Compound & Symmetry & Case & Functional & Electronic DOS in a window of about ±0.4 eV centered on the Fermi energy [states/eV per atom] \\
\hline
Sn4Ge11Si & P3m1 & neutral tin vacancy (site 2 of 4), 48-atom simulation cell & OFR2 & 0.156 \\